Calculated properties

formula & system & functional & remark & energy released per atom on forming the adsorbed cluster from free gas-phase atoms (positive if exothermic) [eV] & E_2 + E_2 − EN (adsorbed clusters, N the total number of atoms) [eV] \\
\hline
Co_4 on α-cristobalite SiO2(101) with 4.9 Cl/nm² & lowest-energy isomer identified, without surface reaction & r2SCAN+rVV10 & this method missed its lab check; may include a change of the surface itself; a lower flat form between the capping groups may have been missed; a much lower form may have been missed; rests on an intact structure that is metastable against reacting with the surface; the flat form may be barely stable, or a saddle & 2.07 & 2.59 \\